Computed values

We ran r2SCAN+DMFT at 600 K with J = 0 eV and a fixed double counting, paramagnetic on rhombohedral Hf3NbCo8 (R3m) (j: 0.0, double counting: fixed, bands: r2scan, kelvin: 600) and found that its paramagnetic DMFT band gap is 0.0 eV, its DMFT mass renormalization is 1.30, its DMFT Sommerfeld coefficient C_el/T per formula unit is 50.9 mJ/(mol K²), its largest long-lived local moment along one axis in paramagnetic DMFT is 0.12 μB and its highest DMFT-calculated instantaneous local moment along the quantization axis is 1.616 μB.

When MnGa3 (P42/mnm) is calculated with r2SCAN+DMFT at 600 K with a fixed double counting, paramagnetic, the paramagnetic DMFT band gap is 0.0 eV, the highest DMFT-calculated instantaneous local moment along the quantization axis is 2.07 μB and the largest long-lived local moment along one axis in paramagnetic DMFT is 0.80 μB.

When tetragonal Ti2NbPd (P4/mmm) is calculated with PBEsol+DMFT at 600 K with a fixed double counting, paramagnetic, the paramagnetic DMFT band gap is 0.0 eV, the DMFT mass renormalization is 1.13, the DMFT Sommerfeld coefficient C_el/T per formula unit is 8.9 mJ/(mol K²), the DMFT instantaneous local magnetic moment is 1.752 μB and the DMFT persistent local moment is 0.12 μB.

When Fe3GaSi2 (P212121) (double counting: fixed, bands: pbesol, kelvin: 600) is calculated with PBEsol+DMFT at 600 K with a fixed double counting, paramagnetic, the paramagnetic DMFT band gap is 0.0 eV, the DMFT mass renormalization is 1.80, the DMFT Sommerfeld coefficient C_el/T per formula unit is 35.8 mJ/(mol K²), the largest long-lived local moment along one axis in paramagnetic DMFT is 0.65 μB and the highest DMFT-calculated instantaneous local moment along the quantization axis is 1.78 μB.

We ran r2SCAN+DMFT at 600 K with a fixed double counting, paramagnetic on cubic Hf4CoAg (F-43m) (double counting: fixed, bands: r2scan, kelvin: 600) and found that its paramagnetic DMFT band gap is 0.0 eV, its DMFT mass renormalization is 1.03, its DMFT Sommerfeld coefficient C_el/T per formula unit is 14.4 mJ/(mol K²), its DMFT persistent local moment is 0.06 μB and its DMFT instantaneous local magnetic moment is 1.39 μB.

When Ba2CaCu2HgO6 (Hg1212) is calculated with r2SCAN+DMFT at 600 K with a fixed double counting, paramagnetic, the paramagnetic DMFT band gap is 0.0 eV and the DMFT instantaneous local magnetic moment is 0.774 μB.

When cubic Fe13Ge3 (Pm-3m) is calculated with PBEsol+DMFT at 600 K with a fixed double counting, paramagnetic, the paramagnetic DMFT band gap is 0.0 eV, the highest DMFT-calculated instantaneous local moment along the quantization axis is 2.65 μB and the largest long-lived local moment along one axis in paramagnetic DMFT is 2.42 μB.

When cubic Y12Ni6Pb (Im-3) is calculated with PBEsol+DMFT at 600 K with a fixed double counting, paramagnetic, the paramagnetic DMFT band gap is 0.0 eV, the DMFT mass renormalization is 1.10, the DMFT Sommerfeld coefficient C_el/T per formula unit is 65.2 mJ/(mol K²), the highest DMFT-calculated instantaneous local moment along the quantization axis is 1.00 μB and the largest long-lived local moment along one axis in paramagnetic DMFT is 0.00 μB.

When Ti3V2Ge3 (P63/mcm) (double counting: fixed, kelvin: 600) is calculated with r2SCAN+DMFT at 600 K with a fixed double counting, paramagnetic, the paramagnetic DMFT band gap is 0.0 eV, the DMFT mass renormalization is 1.25, the DMFT Sommerfeld coefficient C_el/T per formula unit is 18.6 mJ/(mol K²), the largest long-lived local moment along one axis in paramagnetic DMFT is 0.22 μB and the highest DMFT-calculated instantaneous local moment along the quantization axis is 1.82 μB.

When cubic Hf3TiC4 (Pm-3m) is calculated with r2SCAN+DMFT at 600 K with a fixed double counting, paramagnetic, the paramagnetic DMFT band gap is 0.0 eV, the DMFT mass renormalization is 1.02, the DMFT Sommerfeld coefficient C_el/T per formula unit is 2.2 mJ/(mol K²), the DMFT instantaneous local magnetic moment is 1.465 μB and the DMFT persistent local moment is 0.00 μB.

When Mn5SiC (Cmcm) is calculated with r2SCAN+DMFT at 600 K with a fixed double counting, paramagnetic, the paramagnetic DMFT band gap is 0.0 eV, the highest DMFT-calculated instantaneous local moment along the quantization axis is 3.12 μB and the largest long-lived local moment along one axis in paramagnetic DMFT is 2.70 μB.

We ran r2SCAN+DMFT at 600 K with a fixed double counting, paramagnetic on rhombohedral CoMnN2 (R3m) (double counting: fixed, bands: r2scan, kelvin: 600) and found that its paramagnetic DMFT band gap is 0.0 eV, its largest long-lived local moment along one axis in paramagnetic DMFT is 0.36 μB and its highest DMFT-calculated instantaneous local moment along the quantization axis is 1.93 μB.

We ran PBEsol+DMFT at 600 K with a fixed double counting, paramagnetic on V2GaC (P63/mmc) and found that its paramagnetic DMFT band gap is 0.0 eV, its DMFT mass renormalization is 1.23, its DMFT Sommerfeld coefficient C_el/T per formula unit is 6.7 mJ/(mol K²), its highest DMFT-calculated instantaneous local moment along the quantization axis is 1.80 μB and its largest long-lived local moment along one axis in paramagnetic DMFT is 0.14 μB.

We ran r2SCAN+DMFT at 600 K with a fixed double counting, paramagnetic on anti-CdI2-type Ta2C (double counting: fixed, bands: r2scan, kelvin: 600) and found that its paramagnetic DMFT band gap is 0.0 eV, its DMFT mass renormalization is 1.06 and its DMFT instantaneous local magnetic moment is 1.63 μB. Experiment gives Ta2C (P-3m1) a band gap of 0 eV (a metal, no gap).

We ran r2SCAN+DMFT at 600 K with a fixed double counting, paramagnetic on rhombohedral Fe6CoGe (R-3m) and found that its paramagnetic DMFT band gap is 0.0 eV, its highest DMFT-calculated instantaneous local moment along the quantization axis is 2.51 μB and its largest long-lived local moment along one axis in paramagnetic DMFT is 2.14 μB.

When ZrTi3As2 (I4mm) is calculated with PBEsol+DMFT at 600 K with a fixed double counting, paramagnetic, the paramagnetic DMFT band gap is 0.0 eV, the DMFT mass renormalization is 1.25, the DMFT Sommerfeld coefficient C_el/T per formula unit is 10.5 mJ/(mol K²), the highest DMFT-calculated instantaneous local moment along the quantization axis is 1.66 μB and the largest long-lived local moment along one axis in paramagnetic DMFT is 0.20 μB.

We ran r2SCAN+DMFT at 600 K with no U on the anions, paramagnetic on triclinic AgSnF6 (P-1) (double counting: following, bands: r2scan, kelvin: 600) and found that its paramagnetic DMFT band gap is 2.2 eV, its largest long-lived local moment along one axis in paramagnetic DMFT is 0.76 μB and its highest DMFT-calculated instantaneous local moment along the quantization axis is 0.88 μB.

When tetragonal HoTiGe (P4/nmm) is calculated with PBEsol+DMFT at 600 K with a fixed double counting, paramagnetic (remark: 4f levels left out; 4f moments left out), the paramagnetic DMFT band gap is 0.0 eV, the DMFT mass renormalization is 1.27, the DMFT Sommerfeld coefficient C_el/T per formula unit is 8.6 mJ/(mol K²), the highest DMFT-calculated instantaneous local moment along the quantization axis is 1.67 μB and the largest long-lived local moment along one axis in paramagnetic DMFT is 0.37 μB.

We ran r2SCAN+DMFT at 600 K with a fixed double counting, paramagnetic on cubic Ti2TcCo (Fm-3m) and found that its paramagnetic DMFT band gap is 0.0 eV, its DMFT mass renormalization is 1.25, its DMFT Sommerfeld coefficient C_el/T per formula unit is 5.0 mJ/(mol K²), its highest DMFT-calculated instantaneous local moment along the quantization axis is 1.58 μB and its largest long-lived local moment along one axis in paramagnetic DMFT is 0.16 μB.

We ran r2SCAN+DMFT at 600 K with a fixed double counting, paramagnetic on HfMo2 (P63/mmc) and found that its paramagnetic DMFT band gap is 0.0 eV, its DMFT mass renormalization is 1.06, its DMFT Sommerfeld coefficient C_el/T per formula unit is 4.0 mJ/(mol K²), its DMFT instantaneous local magnetic moment is 1.749 μB and its DMFT persistent local moment is 0.08 μB. In the lab, it shows a band gap of 0 eV (hP24 (Ni2Mn type), a metal, no gap).

We ran PBEsol+DMFT at 600 K with no U on the anions, paramagnetic on monoclinic Mg3FeO4 (C2/m) (double counting: following, bands: pbesol, kelvin: 600) and found that its paramagnetic DMFT band gap is 1.9 eV, its largest long-lived local moment along one axis in paramagnetic DMFT is 3.81 μB and its highest DMFT-calculated instantaneous local moment along the quantization axis is 3.83 μB.

When YMgCo2Ni2 (Imm2) is calculated with PBEsol+DMFT at 600 K with a fixed double counting, paramagnetic, the paramagnetic DMFT band gap is 0.0 eV, the DMFT mass renormalization is 1.87, the DMFT Sommerfeld coefficient C_el/T per formula unit is 40.0 mJ/(mol K²), the highest DMFT-calculated instantaneous local moment along the quantization axis is 1.52 μB and the largest long-lived local moment along one axis in paramagnetic DMFT is 0.64 μB.

We ran PBEsol+DMFT at 600 K with U = 3 eV and a fixed double counting, paramagnetic on cubic Zr3Cu3O (Fd-3m) (u: 3.0, double counting: fixed, bands: pbesol, kelvin: 600) and found that its paramagnetic DMFT band gap is 0.0 eV, its DMFT mass renormalization is 1.00, its DMFT Sommerfeld coefficient C_el/T per formula unit is 11.9 mJ/(mol K²), its largest long-lived local moment along one axis in paramagnetic DMFT is 0.01 μB and its highest DMFT-calculated instantaneous local moment along the quantization axis is 0.50 μB.

We ran r2SCAN+DMFT at 600 K with a fixed double counting, paramagnetic on orthorhombic FeGaSn (Fddd) and found that its paramagnetic DMFT band gap is 0.0 eV, its highest DMFT-calculated instantaneous local moment along the quantization axis is 2.10 μB and its largest long-lived local moment along one axis in paramagnetic DMFT is 1.34 μB.

We ran PBEsol+DMFT at 600 K with U = 9 eV, paramagnetic on monoclinic ZrVO4 (P2/c) (u: 9.0, double counting: following, bands: pbesol, kelvin: 600) and found that its paramagnetic DMFT band gap is 0.61 eV, its largest long-lived local moment along one axis in paramagnetic DMFT is 0.99 μB and its highest DMFT-calculated instantaneous local moment along the quantization axis is 1.52 μB.

We ran PBEsol+DMFT at 600 K with a fixed double counting, paramagnetic on trigonal TiVGeC (P-3m1) (double counting: fixed, bands: pbesol, kelvin: 600) and found that its paramagnetic DMFT band gap is 0.0 eV, its DMFT mass renormalization is 1.16, its DMFT Sommerfeld coefficient C_el/T per formula unit is 3.9 mJ/(mol K²), its largest long-lived local moment along one axis in paramagnetic DMFT is 0.13 μB and its highest DMFT-calculated instantaneous local moment along the quantization axis is 1.80 μB.

When cubic Ti3Mn (Fm-3m) (double counting: fixed, bands: r2scan, kelvin: 600) is calculated with r2SCAN+DMFT at 600 K with a fixed double counting, paramagnetic, the paramagnetic DMFT band gap is 0.0 eV, the DMFT mass renormalization is 1.30, the DMFT Sommerfeld coefficient C_el/T per formula unit is 23.6 mJ/(mol K²), the largest long-lived local moment along one axis in paramagnetic DMFT is 0.50 μB and the highest DMFT-calculated instantaneous local moment along the quantization axis is 2.12 μB.

When orthorhombic HfMnAl (Amm2) is calculated with r2SCAN+DMFT at 600 K with a fixed double counting, paramagnetic, the paramagnetic DMFT band gap is 0.0 eV, the highest DMFT-calculated instantaneous local moment along the quantization axis is 2.42 μB and the largest long-lived local moment along one axis in paramagnetic DMFT is 1.46 μB.

We ran r2SCAN+DMFT at 600 K with a fixed double counting, paramagnetic on monoclinic CoTaTe2 (P21/c) (double counting: fixed, bands: r2scan, kelvin: 600) and found that its paramagnetic DMFT band gap is 0.0 eV, its DMFT mass renormalization is 1.30, its DMFT Sommerfeld coefficient C_el/T per formula unit is 5.7 mJ/(mol K²), its largest long-lived local moment along one axis in paramagnetic DMFT is 0.20 μB and its highest DMFT-calculated instantaneous local moment along the quantization axis is 1.40 μB.

When tetragonal Fe5Ga2Si (I4/mmm) is calculated with PBEsol+DMFT at 600 K with a fixed double counting, paramagnetic, the paramagnetic DMFT band gap is 0.0 eV, the DMFT mass renormalization is 4.00, the DMFT Sommerfeld coefficient C_el/T per formula unit is 132.4 mJ/(mol K²), the highest DMFT-calculated instantaneous local moment along the quantization axis is 2.26 μB and the largest long-lived local moment along one axis in paramagnetic DMFT is 1.61 μB.

When hexagonal TiFeSi (P-62m) is calculated with r2SCAN+DMFT at 600 K with a fixed double counting, paramagnetic, the paramagnetic DMFT band gap is 0.0 eV, the DMFT instantaneous local magnetic moment is 1.795 μB and the DMFT persistent local moment is 0.72 μB.

We ran PBEsol+DMFT at 600 K with a fixed double counting, paramagnetic on La4Ni3Pb4 (R3) and found that its paramagnetic DMFT band gap is 0.0 eV, its DMFT mass renormalization is 1.11, its DMFT Sommerfeld coefficient C_el/T per formula unit is 22.6 mJ/(mol K²), its highest DMFT-calculated instantaneous local moment along the quantization axis is 1.01 μB and its largest long-lived local moment along one axis in paramagnetic DMFT is 0.10 μB.